Within PBEsol, with HSE06's band energies, CdZnTe2 (I-42d) (carriers: holes) is found to have an acoustic-phonon contribution to the hole resistivity, to the nearest 5% of 5 % and a density of states effective mass m*d of holes from HSE06 bands of 0.62 m0.
Ti6As2O (C2/m, No. 12) was studied in r²SCAN, where its formation enthalpy equals -1.25 eV atom⁻¹.
Ba3As4 (Fdd2, No. 43) was studied in r²SCAN+rVV10, where its shear elastic modulus equals 20 GPa and its Young modulus equals 50 GPa.
Fluorine in an interstitial position in MnFe6Co5 (Cmmm, No. 65) was studied in r²SCAN, where its binding energy Eb of one inserted F atom equals -0.68 eV, its effective volume of one added fluorine atom equals 15.8 Å3 and its Δμ_tot of the cell upon incorporation of a single F atom equals 2.32 μ_B.
Within r²SCAN, the (20-21) surface of Ti4GaN2 (P63/mmc) is found to have a surface formation energy of 2.00 J/m^2.
Within r²SCAN, HfCoSi (Pnma) is found to have a volume of 14.3 Å³/atom.
Cs2HgGeTe4 (I-42m, No. 121) was studied in HSEsol, where its calculated bandgap equals 1.19 eV.
Hydrogen in an interstitial position in C2Te2F6 (P21/c, No. 14) was studied in the study of a defect (r²SCAN+rVV10, against HSE06's band edges), where its defect formation energy E_f (EF at midgap, most favorable chemical potentials) equals 0.48 eV.
Ag2CdGeS4 (Pna21, No. 33) was studied in an optimally tuned hybrid (PBE-based, with a spin-orbit correction), where its calculated difference between the minimum direct gap and the fundamental gap with the optimally tuned hybrid functional equals 0.00 eV.
Zr23IrN12 (Pmm2) was studied in r²SCAN, where its total magnetic moment per atom equals 0.00 μ_B/atom.
Within r²SCAN+rVV10, Sr3Ca2Bi3 (P63/mcm) is found to have an incompressibility of 34 GPa.
Within r²SCAN, Sr4LaO(BO3)3(010) (Cm, No. 8) (remark: perhaps lowered by a distortion) is found to have a surface formation energy of 1.89 J/m^2.
Within G₀W₀@r²SCAN, KSbCl4 (P2/c) is found to have a calculated G0W0 band gap of 5.27 eV.
Within HSE, MgGaAlO4 (P4122) is found to have a calculated bandgap of 5.58 eV.
Within r²SCAN, Sr2ScO3 (Immm, No. 71) is found to have a mass density of 5.06 g/cm³, a formation energy ΔEcp relative to the most competing phases of 211 meV/atom, a cohesion energy of 5.60 eV atom⁻¹ and a total density of states (TDOS) at EF of 0.27 per eV per atom.
Within HSE, Ba3Nb2O2(PO4)4 (P-1, No. 2) is found to have a calculated bandgap of 4.90 eV.
Within r²SCAN, Sr3NiPtO6(10-11) (R-3c, No. 167) is found to have a surface formation energy of 1.31 J/m^2.
Ba4Ge2Te5Se3 (P1) was studied in r²SCAN+rVV10, where its mass density equals 5.35 g/cm³, its formation energy ΔEcp relative to the most competing phases equals 14 meV/atom and its cohesion energy equals 4.08 eV atom⁻¹.
double perovskite barium indium niobate(311) was studied in r²SCAN, where its surface formation energy equals 1.25 J/m^2.
Cd5Te4S(11-20) (R3m, No. 160) was studied in r²SCAN (remark: on (11−20), C next to Cd, H to Cd and S), where its r²SCAN barrier height ΔE‡ for dissociating adsorbed CH4 equals 2.06 eV, its activation barrier Ea for dissociative adsorption of CH4(g) calculated with the r2SCAN functional equals 1.953 eV and its CH4 dissociation TS energy (r2SCAN) equals 1.95 eV.
Ti4N (Pm-3m, No. 221) was studied in r²SCAN, where its formation enthalpy equals -0.82 eV atom⁻¹.
V3SeCl7 (P3m1, No. 156) was studied in r²SCAN, where its formation enthalpy equals -1.52 eV atom⁻¹.
Within r²SCAN, Mg3ZnS4 (P-43m, No. 215) is found to have a calculated bandgap of 3.58 eV.
Sc3Sb2Se (Immm) was studied in r²SCAN, where its total magnetic moment per atom equals 0.00 μ_B/atom.